DFT results

## yttrium monochloride (YCl) (R-3m), freestanding sheet, layer count 2
r2SCAN+rVV10 results
density of electronic states g(E) within roughly 0.2 eV on either side of the Fermi level: 1.799 states/eV per atom

## WAl2 intermetallic (Cmmm), (100) surface plane, 5.5 Å thick
LDA results
density of electronic states g(E) within roughly 0.2 eV on either side of the Fermi level: 0.800 states/eV per atom

## Nb3CN2 (P-6m2), (11-20) surface plane, 7.5 Å thick
PBE results
density of electronic states g(E) within roughly 0.2 eV on either side of the Fermi level: 0.627 states/eV per atom

## zirconium carbide (ZrC), (001)-oriented film, ~9 Å thick
LDA results
density of electronic states g(E) within roughly 0.2 eV on either side of the Fermi level: 0.163 states/eV per atom